## CSe2 (R-3c), at 1 GPa
GW (G0W0 from r2SCAN) results
calculated electronic band gap: 3.97 eV

## cubic Ga1 Ni1 S8 W4 (F-43m, cubic)
GFN1-xTB (tight binding) results
G_VRH: 29.76 GPa
Young's modulus (Voigt–Reuss–Hill average): 82.19 GPa
C11: 147.1 GPa
C12: 98.68 GPa
C44: 34.17 GPa
Voigt-Reuss-Hill Poisson ratio ν_VRH: 0.381

## monoclinic Al1 Ga1 La4 Ru4 (C2, monoclinic), +1.2% biaxial strain in the (100) plane
HSE06 results
calculated electronic band gap: 0.00 eV

## perovskite LaNiO3 (R-3c, rhombohedral), +2.4% uniaxial strain along [1-100]
SevenNet-0 (machine-learned potential) results
strain energy per atom: 2.198 meV atom⁻¹
stress along the uniaxial loading direction (positive for tension): 2.639 GPa

## orthorhombic C1 F1 N1 (Pmmn, orthorhombic)
r2SCAN+D3(BJ) results
remark: doubtful
directionally averaged hole effective mass (harmonic mean): 2.459 m₀

## orthorhombic Cd1 Cu2 S2 Se2 Sn1 (Amm2, orthorhombic)
HSE06 results
calculated electronic band gap: 0.99 eV

## tetragonal Co8 Ir1 (I4/mmm, tetragonal)
r2SCAN results
net spin moment: 1.77 μB/atom

## tetragonal Pb4 S1 Se2 Te1 (P4/mmm, tetragonal)
r2SCAN results
directionally averaged hole effective mass (harmonic mean): 0.143 m₀
G_VRH: 27.72 GPa
Young's modulus (Voigt–Reuss–Hill average): 70.02 GPa
C11: 86.24 GPa
C12: 50.49 GPa

## Cu4ScInAl2S4Se4 (C2), -1% biaxial strain in the (100) plane
PBEsol results
average electron effective mass: 0.16 m₀

## trigonal Se6 Sn2 Zr1 (P-3m1, trigonal)
r2SCAN+D3(BJ) results
bulk modulus B0: 33 GPa

## orthorhombic ZnTiN2 (zinc titanium nitride) (Pna2_1, orthorhombic)
HSE06 results
calculated minimum direct band gap: 4.002 eV

## Ga2AlNAs2 (P-3m1), on the lattice of In2AlNAs2
WC results
density of states within about 0.2 eV of the Fermi energy: 0.419 states/eV per atom